Calculated properties

* HgC<sub>4</sub>N<sub>2</sub>H<sub>4</sub>Br<sub>2</sub> (space group C2/m, no. 12): evGW0@r2SCAN computed largest energy gap near the Fermi level 4.704 eV, computed energy gap between occupied and unoccupied states 4.704 eV
* RuIr<sub>5</sub>Ga<sub>4</sub> (space group P4/mmm, no. 123): DFT-PBEsol density of states within about 0.2 eV of the Fermi energy 0.507 states/eV per atom, Hill shear modulus 93.44 GPa, isotropic Young's modulus in the Voigt–Reuss–Hill (VRH) scheme 250.5 GPa, C11 465.9 GPa, C12 112.7 GPa, C13 228.2 GPa
* YRhAu2 (space group I-4m2), (100) surface, 12.5 Å film: TM computed VBM–CBM gap 0.0 eV
* Mo3MnGa2C2 (space group P3m1): PET-OMat-S (machine-learned potential) formation energy -0.2 eV atom⁻¹
* Y<sub>3</sub>Co<sub>2</sub>, slab model of the (0001) surface, around 12 angstroms thick, outermost yttrium swapped out for erbium: DFT-PBEsol WF 2.5 eV
* Zr<sub>6</sub>GaBi<sub>2</sub> (space group P-62m, no. 189), neutral point defect Vac<sub>Bi</sub>, 27-atom supercell: r2SCAN+SOC density of states within about 0.4 eV of the Fermi energy 0.628 states/eV per atom
* ordered Zr<sub>0.25</sub>Ti<sub>0.75</sub>Se<sub>2</sub>, neutral point defect Vac<sub>Ti</sub> in a sheet, 36-atom supercell: hybrid DFT (HSE06) (remark: doubtful) WF 6.1 eV
* BiAlO<sub>3</sub> (0 0 1) surface (space group Pcca, no. 54), thickness t = 4.9 Å: hybrid DFT (HSE06) conduction band minimum below the vacuum level 2.1 eV
* Sc<sub>2</sub>TiZnN (space group P2/m, no. 10): mBEEF density of states within about 0.4 eV of the Fermi energy 0.518 states/eV per atom
* α-SrUO<sub>4</sub> (11-20) surface, thickness t = 3.9 Å: DFT-PBEsol specific surface energy 0.7 J m-2
* K2LaO6At (space group Fm-3m), I substituting for At, 1 in 4: DFT (r2SCAN) a-axis length 8.628 Å, ⟨d<sub>NN</sub>⟩ (dopant site, 6-fold coordination) 1.894 Å, relative change in volume per atom -1.428 %
* Y2TeS (space group R3m): hybrid DFT (HSE06) (remark: doubtful: the average over energy may be far from the value at the Fermi level itself, and can even change the other way) density of states within about 0.4 eV of the Fermi energy 0.245 states/eV per atom
* K2NiF4-type Sr<sub>2</sub>VO<sub>4</sub>, point defect Mn<sub>V</sub>, on 1 of 5 sublattice sites: hybrid DFT (HSE06) density of states within about 0.4 eV of the Fermi energy 0.001 states/eV per atom, net spin magnetization integrated over the cell 7 μB, largest local magnetic moment (spin contribution) 2.715 μB
* monoclinic Al₃GaInO₈ (space group Cm): DFT (r2SCAN) (remark: doubtful: the cell and its end members may not have kept one structure) ΔE<sub>mix</sub> vs. C2/m Ga<sub>2</sub>Al<sub>3</sub>O<sub>8</sub> and C2/m In<sub>2</sub>Al<sub>3</sub>O<sub>8</sub> 48.14 meV atom⁻¹
* BaAg<sub>2</sub>SnTe<sub>3</sub>Se (space group P1, no. 1): MACE-MPA-0 (machine-learned potential) Hill shear modulus 9.63 GPa, isotropic Young's modulus in the Voigt–Reuss–Hill (VRH) scheme 24.86 GPa, highest Γ-point phonon frequency of the simulation cell 191.2 cm-1, Poisson's ratio (Voigt–Reuss–Hill average) 0.291, speed of sound (longitudinal, polycrystalline) 2.387 km/s, transverse acoustic velocity v<sub>T</sub> in polycrystalline form 1.295 km/s
* In<sub>3</sub>Sn<sub>5</sub> (space group Pmmm, no. 47), neutral point defect Vac<sub>In</sub> (next to 4 In and 8 Sn), 32-atom supercell: DFT-PBEsol density of states within about 0.4 eV of the Fermi energy 0.519 states/eV per atom
* U<sub>2</sub>RuGa<sub>8</sub> (space group P4/mmm, no. 123), point defect In<sub>Ga</sub> (site 2 of 3), x_In = 3.12%: DFT-PBEsol (remark: not the ground state) a-axis length 4.268 Å, length of lattice vector c 10.87 Å, ⟨d<sub>NN</sub>⟩ (dopant site, 12-fold coordination) 3.025 Å, relative change in volume per atom 0.835 %
* Fe<sub>7</sub>Ni<sub>2</sub>, slab model of the (0001) surface, film thickness ~7 Å, {111}-oriented with respect to the parent cubic axes, Mn in place of the outermost Fe: DFT-PBEsol total magnetic moment per atom 2.5 μ_B/atom
* ordered BiSbSe<sub>1.5</sub>Te<sub>1.5</sub>, neutral point defect Bi<sub>Te</sub> (3-fold site) in a sheet, 20-atom supercell: DFT-PBEsol computed energy gap between occupied and unoccupied states 0.000 eV
* FeGe<sub>2</sub> (space group P4<sub>2</sub>/mnm, no. 136), neutral point defect C<sub>i</sub>, 24-atom supercell: DFT (LDA) (remark: doubtful: the moment doesn't fit the electron count, so bands are partly filled on this k-mesh) R at 589 nm 46.23 %, refractive index n (λ = 589 nm) 4.582, imaginary refractive index (589 nm) 1.711, refractive index n (λ = 193 nm) 1.252, imaginary refractive index (193 nm) 2.614
* SrScAgTe3 (space group Cmcm): r2SCANh computed VBM–CBM gap 1.2 eV
* LaAuAs (space group P3m1, no. 156): DFT (r2SCAN) density of states within about 0.2 eV of the Fermi energy 0.609 states/eV per atom, average v<sub>F</sub> 3.837 10⁵ m/s
* ordered PbSe<sub>0.6</sub>Te<sub>0.4</sub> (0 1 0) surface (space group Immm, no. 71), thickness t = 12.5 Å: DFT (r2SCAN) conduction band minimum below the vacuum level 3.4 eV
* Ti2CoIn (space group C2/m), (100) surface, 6.2 Å film: DFT (LDA) density of states within about 0.2 eV of the Fermi energy 0.875 states/eV per atom
* Zr<sub>5</sub>Rh<sub>4</sub>Cu (space group P4/mmm, no. 123): PET-OMAD-S (machine-learned potential) bulk modulus B 153 GPa
* Ti<sub>5</sub>Se<sub>4</sub> (space group I4/m, no. 87), point defect C<sub>Se</sub>, on 1 of 12 sublattice sites: DFT-PBEsol density of states within about 0.4 eV of the Fermi energy 0.783 states/eV per atom
* Ca<sub>2</sub>IrCuN (space group P4/mmm, no. 123), point defect Ru<sub>Ir</sub>, on 1 of 6 sublattice sites: optB88-vdW (remark: doubtful: it includes the strain energy of another functional's geometry) substitutional energy 0.6 eV
* CsAcS<sub>2</sub> (space group R-3m, no. 166), point defect As<sub>S</sub>, on 1 of 14 sublattice sites: hybrid DFT (HSE06) substitutional energy 3.2 eV
* CaLaZnIn (space group F-43m, no. 216), point defect Pb<sub>In</sub>, on 1 of 8 sublattice sites: DFT (r2SCAN) density of states within about 0.4 eV of the Fermi energy 0.549 states/eV per atom
* Cu2Al, (001) film, about 11 Å thick, with Sn for the outermost Al: DFT (LDA) WF 4.6 eV
* MoCo2, (001) film, about 8 Å thick ({0001} on the underlying hexagonal axes), with Al for the outermost Co: vdW-DF2 total magnetic moment per atom 0.1 μ_B/atom
* ScHf<sub>2</sub>Zr<sub>4</sub>Ti (space group P4/mmm, no. 123), neutral point defect Ti<sub>Sc</sub>, 32-atom supercell, elemental reference states: PET-MAD-S 1.6 (machine-learned potential) ΔE<sub>f</sub> 0.1 eV